{"formula": "aqueous cleavage of the Si-H bond of SiH(SiH3)2-H (a cluster model of silicon) by HO2⁻ (keeping its O-O bond)", "case": "3 further explicit waters, etchant at 1 mol/L, associative path", "xc": "ωB97M-V/SMD//B3LYP-D4", "remark": "this method missed its lab check", "ΔE‡_elec(gas) contribution to ΔG‡ (25 °C) [kJ/mol]": -42.1, "solvation part of ΔG_act (continuum model, T = 25 °C) [kJ/mol]": 70.8, "ZPE correction to the activation free energy at 25 °C [kJ/mol]": -2.9, "thermal enthalpy component of the free energy barrier at 25 °C [kJ/mol]": -0.5, "entropic contribution (−TΔS‡) to the Gibbs free energy of activation at 25 °C [kJ/mol]": 50.4}
{"formula": "amorphous InGaZnO₄", "case": "In atom (bonded to 6 O; 2.74 Å from the defect) at interstitial H (charge -1; as a hydroxyl; nearest metals In at 2.6 Å, Zn at 2.6 Å, Ga at 2.7 Å, In at 2.7 Å and In at 2.7 Å)", "xc": "LAK on r2SCAN geometries", "remark": "such values missed their lab check, which had only other elements; a learned potential made the glass; metals trap two of the electrons, and in HSE06 such forms are almost never as stable as charge +1", "¹¹⁵In quadrupolar coupling constant C_Q [MHz]": -191}
{"formula": "vacuum-separated Hf₀.₅Zr₀.₅O₂ (111) slab containing 5 cation planes and constructed from the non-centrosymmetric orthorhombic structure (space group Pca2_1)", "case": "polar axis c, Hf and Zr in alternate planes, with 1 × (O replaced by N on the positive face and O replaced by F on the negative face) per 45 Å² cell", "xc": "r2SCAN+rVV10", "remark": "not checked against measurements", "polar displacement at the film center normalized to the bulk value (along the bulk polar direction) [%]": 102, "magnitude of the cation off-centring relative to the anions, parallel to the surface, at the centre of the film [Å]": 0.234, "polar cation shift u⊥ w.r.t. anions (film center, toward the + face) [Å]": 0.178}
{"formula": "hydroxylated (-111) face of monoclinic-phase HfO₂ bearing 2.3 terminal and 2.3 bridging OH groups per square nanometer", "case": "surface O atom (bonded to 3 Hf, and to W of the adsorbate; 1.1 Å below the adsorbate-free surface's top heavy atom) beside the adsorbed product of the step O-H* + WF6 → O-WF5* + HF, coverage 0.76 per nm²", "xc": "PBEsol ΔSCF on r2SCAN+rVV10 geometries", "remark": "its lab check passed, but had no case like this; the product may have lower forms", "O 1s XPS binding energy referred to the vacuum level of the surface before adsorption and calibrated to a single measured peak [eV]": 536.21, "O 1s CLS relative to the substrate component [eV]": 0.86}
{"formula": "gas-phase dissociative electron attachment e⁻ + SiH2F(NsBu2) → SiHF(NsBu2) + H⁻", "xc": "PBE0-D3(BJ)//ωB97X-D3(BJ)", "remark": "not checked against measurements", "thermochemical threshold at 0 K [eV]": 3.23}
{"formula": "α-aluminum oxide", "sg": "R-3c, no. 167", "case": "native O interstitial (Oᵢ), net spin 1 μB at charge +1 and 0 μB at charge 0", "xc": "r2SCAN", "generalised configuration coordinate offset ΔQ between the +1 and 0 charge states [amu^½ Å]": 4.03, "largest atom displacement on changing charge state, +1/0 [Å]": 0.58}
{"formula": "amorphous indium gallium zinc oxide with an atomic ratio of In:Ga:Zn = 1:3:6", "case": "O atom (bonded to 1 In and 3 Zn at 1.94 to 2.13 Å), defect-free, quenched sample 3", "xc": "r2SCAN with semicore states", "remark": "such values missed their lab check; a learned potential made the glass", "nuclear quadrupole coupling constant C_Q of ¹⁷O [MHz]": -3.31}
{"formula": "a regular Si-Si bond near the interface of Si4O5N2 on Si(001)", "case": "1.0 Å into the Si from interface 1, total charge +1, reaction: among the atoms of Si-H-Si, a step that breaks Si-H and Si-H and forms Si-Si and O-H", "xc": "HSE06", "remark": "one path at one site in one model; a more direct path may be much lower; the products have a lower arrangement; not checked against measurements", "barrier height for the reverse reaction [eV]": 0.72}